Calculated properties

Formula; Case; Method; Remark; Result
hydroxylated monoclinic HfO2(-111), with 2.3 terminal OH and 2.3 bridging OH per nm²; "surface O atom (bonded to H and Hf, and to Si of the adsorbate; 0.2 Å above the adsorbate-free surface's top heavy atom) beside intact adsorbed SiH2, coverage 0.76 per nm²"; r2SCAN+rVV10; -; "O-H bond distance 0.96 Å; O-Hf bond distance 2.20 Å; O–Si(ads) bond length 1.81 Å"
hydroxylated hexagonal La2O3(0001) (10.0 OH/nm²); "surface O atom (bonded to H and 2 La, and to Ti of the adsorbate; level with the adsorbate-free surface's top heavy atom; one of 2 alike) beside the adsorbed product of the step O-H* + TiCl4 → O-TiCl3* + HCl, coverage 0.83 per nm²"; r2SCAN+rVV10; "one of several forms of this termination; the surface is metastable, as it has a lower form; the product may have lower forms"; "O-H bond distance 0.97 Å; smallest bond length d(O–La) 2.51 Å; longest O-La bond distance 2.97 Å; O–Ti(ads) bond length 2.01 Å"
surface-hydroxylated anatase TiO2(001) (4.7 OH_t/nm²); "surface O atom (bonded to H and Ti, and to Ti of the adsorbate; 0.3 Å above the adsorbate-free surface's top heavy atom) beside the adsorbed product of the step O-H* + TiBr4 → O-TiBr3* + HBr, coverage 0.78 per nm²"; r2SCAN+rVV10; "the real surface's full reconstruction is left out; the product may have lower forms"; "O-H bond distance 0.97 Å; O-Ti bond distance 1.93 Å; O–Ti(ads) bond length 2.09 Å"
bare (111) face of Cu2O; "O atom (bonded to H and C, and to Cu of the surface; donating an H bond to O) of intact adsorbed MeOH, coverage 0.81 per nm²"; r2SCAN+rVV10; "another termination may be more stable; the surface is metastable, as it has a lower form; includes a rearrangement of the slab"; "O-H bond distance 0.99 Å; O-C bond distance 1.45 Å; O(adsorbate)-Cu(surface) bond distance 1.92 Å; H-bond distance between its own H and the accepting O atom 1.89 Å; perpendicular height above the outermost heavy atom of the adsorbate-free substrate 1.2 Å"
hydroxyl-covered wurtzite-type ZnO(0001) bearing 5.6 bridge-bonded OH groups per square nanometer; "surface O atom (bonded to H and Zn, and to In of the adsorbate; donating an H bond to O; 0.5 Å above the adsorbate-free surface's top heavy atom) beside the adsorbed product of the step O-H* + InEt3 → O-InEt2* + C2H6, coverage 0.92 per nm²"; r2SCAN+rVV10; "the slab has an unscreened polarization field; the product may have lower forms"; "O-H bond distance 0.97 Å; O-Zn bond distance 1.97 Å; O–In(ads) bond length 2.18 Å; H-bond distance between its own H and the accepting O atom 2.05 Å"
hydroxylated monoclinic ZrO2(001) surface (7.5 bridging OH/nm²); "O atom (in C4H13HfN2O; bonded to H and Hf, and to Zr of the surface) of the adsorbed product of the step O-Hf(NMe2)3* + H2O → O-Hf(NMe2)2(OH)* + HNMe2 (earlier: Hf(NMe2)4 binds at O-H and loses NMe2 as HNMe2), coverage 0.93 per nm²"; r2SCAN+rVV10; the product may have lower forms; "O-H bond distance 0.96 Å; O-Hf bond distance 2.08 Å; O(adsorbate)-Zr(surface) bond distance 2.25 Å; perpendicular height above the outermost heavy atom of the adsorbate-free substrate 0.9 Å"
α-cristobalite SiO2(101) with 4.9 single silanols per nm²; "surface O atom (bonded to H and Si, and to V of the adsorbate; level with the adsorbate-free surface's top heavy atom) beside the adsorbed product of the step O-VO(OiPr)2* + H → O-VO(OiPr)* + iPrOH (earlier: VO(OiPr)3 binds at O-H and loses OiPr as iPrOH), coverage 0.61 per nm²"; r2SCAN+rVV10; the product may have lower forms; "O-H bond distance 0.97 Å; O-Si bond distance 1.68 Å; O–V(ads) bond length 2.09 Å"
hydroxylated α-Al2O3(0001), with 15.3 bridging OH per nm²; "surface O atom (bonded to H and 2 Al, and to Co of the adsorbate; donating 2 H bonds to O; level with the adsorbate-free surface's top heavy atom) beside the adsorbed product of the step O-H* + CoCp(CO)2 → O-Co(CO)2* + CpH, coverage 0.73 per nm²"; r2SCAN+rVV10; the product may have lower forms; "O-H bond distance 0.98 Å; smallest bond length d(O–Al) 1.88 Å; longest O-Al bond distance 1.98 Å; O–Co(ads) bond length 1.97 Å; minimum d(H···A) for hydrogen bonds donated to O 2.11 Å"